Calculated properties

compound & case & functional & change in the anion's energy on relaxing from the neutral's geometry [eV] \\
\hline
gaseous MoCl4(NEtMe) & name: tetrachloro(ethylmethylamido)molybdenum & ωB97M-V//ωB97X-D3(BJ) & -0.71 \\